{"compound": "bare (111)-oriented copper surface", "system": "surface Cu atom (bonded to 9 Cu, and to As of the adsorbate; level with the adsorbate-free surface's top heavy atom) beside intact adsorbed AsCl3, surface concentration Γ = 1.14 nm⁻²", "method": "PBEsol ΔSCF on r2SCAN+rVV10 geometries", "remark": "its lab check passed, but had no case like this; at best metastable, as a reacted form is lower", "copper 2p3/2 electron binding energy below the Fermi level after calibration against a single experimental peak [eV]": 933.18, "Cu 2p3/2 core-level shift with respect to the substrate line [eV]": 0.36}